r2SCAN meta-GGA run on amorphous ternary oxide containing gallium and zinc in a mole ratio of 1 to 1, O atom (bonded to 1 Ga and 2 Zn at 1.79 to 1.89 Å), undefected host, quenched structure no. 8 (remark: such values missed their lab check; a learned potential made the glass) finished: ¹⁷O quadrupolar coupling constant C_Q = 4.41 MHz, EFG asymmetry parameter η = 0.32
DD-PBE0 on HSE06 geometries run on ordered Hf0.5Zr0.5O2 (Pc), complex formed by N on the O site and W on the Hf site, polar orthorhombic phase, Hf and Zr in alternate (001) planes, charge 0, spin 1/2, on the O site with 2 Hf and 1 Zr at a mean 2.11 Å, about C1 symmetry, nucleus: O with 1 Hf at 2.02 Å and 2 Zr at 2.03 to 2.14 Å, 2.77 Å from the atom with the most spin (remark: the sign means little, as η is near 1) finished: ¹⁷O C_Q = -0.75 MHz
DD-RSH-CAM run on ordered In0.25Al0.75As (P-43m), Ru on the In site, ordered alloy finished: shortest Ru–As bond length, q = +1 = 2.37 Å, displacement of Ru from the lattice site in charge state +1 = 0.02 Å, shortest Ru–As bond length, q = 0 = 2.40 Å, displacement of Ru from the lattice site in charge state 0 = 0.10 Å, shortest Ru–As bond length, q = -1 = 2.45 Å, displacement of Ru from the lattice site in charge state -1 = 0.00 Å
optB86b-vdW on r2SCAN geometries run on Ni2Al3 (P-3m1), vacancy-assisted Be migration, Al-site substitutional–vacancy pair, vacancy also on the Al site (remark: not checked against measurements) finished: solute–vacancy binding enthalpy at 0 K (positive when the pair is bound) = -0.01 eV
r2SCAN+rVV10 run on bare hexagonal La2O3(0001), reaction LaCl3(NH3)* + 3 H* (on O) → La vacancy holding 3 H + LaCl3(NH3)(g) at a top La atom (originally bonded to 6 O), 1.20 nm² cell (remark: not checked against measurements; a state may be metastable; the last uptake includes an O atom's return to its site) finished: energy cost of releasing the etch product from the surface into the gas phase = 4.77 eV
G0W0@ωB97X-D3(BJ)//ωB97X-D3(BJ) run on gaseous CoCp(thf), name: (cyclopentadienyl)(tetrahydrofuran)cobalt (remark: not checked against measurements) finished: binding energy of occupied level 25, counted from the highest, with levels of like energy grouped = 17.9 eV, binding energy of occupied level 26, counted from the highest, with levels of like energy grouped = 20.6 eV, binding energy of occupied level 27, counted from the highest, with levels of like energy grouped = 20.6 eV, binding energy of occupied level 28, counted from the highest, with levels of like energy grouped = 21.3 eV, binding energy of occupied level 29, counted from the highest, with levels of like energy grouped = 24.6 eV, binding energy of occupied level 30, counted from the highest, with levels of like energy grouped = 25.8 eV
DD-r2SCAN run on diamond (C), complex formed by Be at a substitutional site and Si at a substitutional site, lowest-energy configuration for each charge state (remark: the pair may not be bound) finished: double acceptor level (−/2−) above E_v = 4.63 eV, pressure coefficient of the (-1/-2) charge transition level with respect to the valence band edge = 8 meV/GPa, pressure coefficient of the depth of the (-1/-2) charge transition level below the conduction band edge = -2 meV/GPa
r2SCAN ΔSCF on r2SCAN+rVV10 geometries run on hydroxylated m-HfO2(-111) with terminal and bridging OH coverages of 2.3 and 2.3 nm⁻², I atom (bonded to Hf of the surface) of intact adsorbed SiI4, adsorbed at a surface density of 0.76 × 10¹⁴ per cm² (remark: not checked against measurements; partly dissociated, with a bond stretched by over 18%; at best metastable, as a reacted form is lower) finished: chemical shift ΔE_b of the iodine 3d5/2 binding energy relative to iodine bonded to silicon in SiI4 vapour = -2.50 eV, initial-state contribution to the I 3d5/2 core-level shift relative to I bonded to Si in gas-phase SiI4 = -1.30 eV, final-state term of ΔBE(I 3d5/2) vs. gas-phase SiI4 (reference I bonded to Si) = -1.20 eV
DFT (PBEsol) run on β-Si3N4(0001) with 6.0 NH2 and 6.0 NH per nm², band of the symmetric N-H stretch of hydrogen-bonded NH2 bonded to Si (one mode per cell) at the reacting site after the step Ru(chd)(CO)3 → Ru(chd)(CO)2* + CO (chd = 1,3-cyclohexadiene), 1.5 nm² cell (remark: not checked against measurements; the product may have lower forms) finished: absolute IR intensity A per cell (E-field perpendicular to the surface) = 5.7 km/mol
PBEsol on HSE06 geometries run on 4H-SiC, complex formed by S on the C site and a C self-interstitial, 4H polytype, charge +1, spin 1/2, on the hexagonal site of C, about C1 symmetry, nucleus: Si with 4 C at 1.86 to 1.89 Å, 2.25 Å from the atom with the most spin finished: spin density integrated over the atom's Voronoi cell = 0.032 electrons
HSE06 hybrid DFT run on interstitial O atom in the vicinity of the a-Al2O3/a-SiO2 interface, depth of 2.0 Å in amorphous Al2O3 from interface 1, 3 Al neighbor(s) in charge state +2, 4 Al neighbor(s) in charge state -2 (remark: one site in one model; shallow levels aren't counted; includes a wider rearrangement of the stack; the defect moves or rebonds away from this site) finished: stable charge state at the VBM of amorphous Al2O3 = 1 e, most stable charge state when E_F lies at the CBM of a-Al2O3 = -2 e
RPBE//rev-vdW-DF2 run on dissociation of adsorbed SiH3N(C(CH3)(NCH(CH3)2))(CH(CH3)2) into adsorbed iPr-amd and adsorbed SiH3 on Co/Si-terminated CoSi2(110), iPr-amd: N,N'-diisopropylacetamidinate (remark: a lower, chelated state may have been missed; the path may rise further; it probably has a faster way to split; only an estimate, as no saddle converged; the reactant is unbound in this method, so this means little) finished: energy barrier for the surface reaction from the adsorbed initial state = 0.00 eV
r2SCAN+rVV10 run on α-cristobalite SiO2(101) with 4.9 single silanols per nm², N atom (in F4H3N2W; bonded to H, N and W; donating an H bond to O) of the adsorbed product of the step O-WF5* + N2H4 → O-WF4(NHNH2)* + HF (earlier: WF6 binds at O-H and loses F as HF), coverage 0.61 per nm² (remark: the product may have lower forms) finished: r(N-H) = 1.02 Å, bond distance R(N–N) = 1.39 Å, r(N-W) = 1.94 Å, H···O hydrogen-bond length (as donor) = 2.09 Å, vertical offset Δz from the highest non-H atom of the pre-adsorption surface = 1.7 Å
HSE06 on r2SCAN geometries run on amorphous In-Ga oxide (In:Ga = 1:1), O atom (bonded to 2 In and 2 Ga at 1.89 to 2.31 Å), defect-free, quenched sample 8 (remark: such values missed their lab check; a learned potential made the glass; the sign means little, as η is near 1) finished: ¹⁷O quadrupolar coupling constant C_Q = 3.02 MHz
HSE06-D3(BJ)//r2SCAN+rVV10 run on Si0.5Ge0.5(100)-(2×1), with one H on each dimer atom, etch step (*Ge)SiF3 + HF(g) + H2O(g) → *GeH + H2O(g) + SiF4(g) (HF breaking the last Si-Ge back bond, with H2O as the proton's relay; once the site has reacted with 2 HF), at a site where one Si atom starts bonded to F at 1.58, F at 1.59, F at 1.59, Ge at 2.37 Å, 1.22 nm² cell (remark: r2SCAN+rVV10 missed its lab check on barriers; a lower path may exist; one random arrangement of the alloy) finished: activation energy from the adsorbed state = 1.20 eV, transition-state energy vs. reactants at infinite separation = 0.44 eV, backward barrier from the adsorbed product state = 2.09 eV
PBEsol on r2SCAN geometries run on Ru (P63/mmc), Ca on Ru's site (remark: not checked against measurements) finished: heat of solution of Ca from bulk calcium = 2.66 eV
r2SCAN on PBEsol geometries run on Ta (Im-3m), Cu randomly substituted for Ta, 12.0 defects per 100 lattice sites finished: approximate relative contribution of tantalum to the PDOS at E_F = 95 %, approximate relative contribution of copper to the PDOS at E_F = 5 %
HSE06 hybrid DFT run on wurtzite AlN (P63mc), C on N's site next to Li on Al's site, charge -2, spin 1/2, about C3v symmetry, nucleus: Al with 4 N at 1.87 to 1.90 Å, 4.25 Å from the atom with the most spin, mean of 6 alike (remark: the isotropic part lacks core polarization) finished: ²⁷Al isotropic hyperfine coupling constant = 1.09 MHz, b(²⁷Al) = (A_∥ − A_iso)/2 = 0.38 MHz
ωB97M-V//ωB97X-D3(BJ) run on Hf(OH)2I2 + H2O → Hf(OH)3I + HI (gas-phase protonolysis) (remark: this method missed its lab check on transition metals' reaction enthalpies) finished: enthalpy change of the reaction at 298 K = 9.2 kJ/mol, Gibbs free energy of the products relative to the reactants at 100 °C and 1 bar = 5.0 kJ/mol, Gibbs free energy of the products relative to the reactants at 200 °C and 1 bar = 3.4 kJ/mol, Gibbs free energy of the products relative to the reactants at 300 °C and 1 bar = 1.5 kJ/mol, Gibbs free energy of the products relative to the reactants at 400 °C and 1 bar = -0.5 kJ/mol
RPBE//rev-vdW-DF2 run on reaction AlCpI* → Al(Cp)* + I* on Al/Cu-terminated θ-CuAl2(101) (remark: the top lies below the separated reactants or products) finished: energy barrier for the surface reaction from the adsorbed initial state = -0.01 eV
r2SCAN on HSE06 geometries run on β-Ga2O3 (C2/m), complex formed by Cl on the O site and N on the O site, charge +1, spin 1/2, on the O site with 3 Ga at a mean 1.91 Å and the O site with 3 Ga at a mean 1.87 Å, about C1 symmetry, nucleus: O with 3 Ga at 1.84 to 1.97 Å, 2.67 Å from the atom with the most spin (remark: in a test radical the isotropic part was over 25% off the all-electron value) finished: isotropic hyperfine parameter a for ¹⁷O = -25.0 MHz, electron–nuclear dipolar coupling constant T for ¹⁷O (A∥ = A_iso + 2T) = -11.3 MHz
HISS run on an O vacancy with added N near the interface of nitrided SiO2 on the polar faces of 4H-SiC, 0.9 Å into the amorphous SiO2 from interface 1, the Si face, (0001), of 4H-SiC against nitrided SiO2 (remark: one site in one model; not checked against measurements) finished: N binding energy at fixed charge state q = 0 (free-atom reference, positive = bound) = 5.13 eV, binding energy with respect to free atomic nitrogen for a mid-gap Fermi level in 4H-SiC (positive means favourable) = 5.19 eV, N binding energy E_b (free-atom reference, positive if bound, E_F at the 4H-SiC CBM) = 7.02 eV
ωB97M-V/SMD//B3LYP-D4 run on Si–O bond cleavage in the silicon oxynitride cluster model SiF3-OSi(NH2)3 by H3PO4 in aqueous solution, 3 additional explicit H₂O, etchant at 1 mol L⁻¹, associative reaction path (remark: this method missed its lab check; no saddle was found, so a constrained structure stands in for it) finished: electronic energy of TS1 (Si–O bond formation) relative to the isolated reactants = -68.7 kJ/mol
TASK on r2SCAN geometries run on cubic SrTiO3 (Pm-3m) with La at 3.7% of the Sr positions and a dopant density of 6.2 × 10²⁰ /cm³, periodically repeated neutral dopants, lattice constants fixed at the undoped r2SCAN values, no SOC (remark: not checked against measurements; forms that distort the whole host were lower) finished: height of the Fermi level above the conduction band bottom in the undoped crystal with the same free-electron density and a uniform neutralising background = 0.103 eV